the gas-phase reaction TaCl5(NH2Me) → TaCl5 + MeNH2 was studied in ωB97M(2)//PBE0-D3(BJ) (remark: not checked against measurements), where its bond dissociation enthalpy at 298 K equals 134.4 kJ mol⁻¹. An O atom (bonded to C and Si) of intact adsorbed Si(OEt)4 on clean NiAl(110) surface (adsorption density 1.08 nm⁻²) was studied in r2SCAN on r2SCAN+rVV10 geometries (remark: partly dissociated, with a bond stretched by over 18%), where its Bader atomic charge q(O) in the electronic ground state equals -1.38 e. Within PBEsol ΔSCF on r2SCAN+rVV10 geometries, a Si atom (bonded to O and 3 C) of intact adsorbed SiMe3(OMe) on am-HfO2 with a surface OH concentration of 6.7 per nm² (adsorption density 0.84 nm⁻²) (remark: its lab check passed, but had no case like this; one small patch, and a learned potential made the glass) is found to have a Si 2p3/2 binding energy (referenced to the vacuum level of the adsorbate-free surface, calibrated to one measured line) of 105.80 eV. LaRh2B2C (space group I4/mmm) (structure optimized with r2SCAN) was studied in r2SCAN + Boltzmann transport with a constant mean free path (remark: this method missed its lab check), where its ordinary RH at 295 K (H ∥ a, low-field limit, negative if electron-like) equals 1.71 ×10⁻¹⁰ m³/C, its ordinary Hall coefficient R0 in the low-field limit (T = 295 K, H ∥ c, negative for electrons) equals 2.39 ×10⁻¹⁰ m³/C and its orientationally averaged weak-field ordinary Hall coefficient at 295 K equals 1.93 ×10⁻¹⁰ m³/C.